compound, space group, system, functional, remark, result
Y3Zr2Sn3, P63/mcm, (0001) surface, "PET-MAD, on structures that it relaxed and DFT didn't", "on (0001), next to Zr", "Ea(CH4(g) dissociative adsorption, MLIP//MLIP) 0.38 eV; dissociation barrier of adsorbed CH4 (MLIP, on MLIP-relaxed structures) 0.69 eV; transition-state energy for CH4 dissociation (MLIP energies and geometries) 0.38 eV"
perovskite YTiO3, Pnma, (010) surface, "PET-MAD, on structures that it relaxed and DFT didn't", "on (010), C next to Y, H to Ti and Y", "Ea(CH4(g) dissociative adsorption, MLIP//MLIP) 0.63 eV; dissociation barrier of adsorbed CH4 (MLIP, on MLIP-relaxed structures) 0.97 eV; transition-state energy for CH4 dissociation (MLIP energies and geometries) 0.63 eV"
A15 V3Si, Pm-3n, (100) surface, "PET-MAD, on structures that it relaxed and DFT didn't", "on (100), with the saddle 0.13 eV below the gas", "Ea(CH4(g) dissociative adsorption, MLIP//MLIP) 0.00 eV"
TcGa2Al, P42/mnm, (111) surface, "PET-MAD, on structures that it relaxed and DFT didn't", "on (111), next to Tc", "Ea(CH4(g) dissociative adsorption, MLIP//MLIP) 0.34 eV; dissociation barrier of adsorbed CH4 (MLIP, on MLIP-relaxed structures) 0.69 eV; transition-state energy for CH4 dissociation (MLIP energies and geometries) 0.34 eV"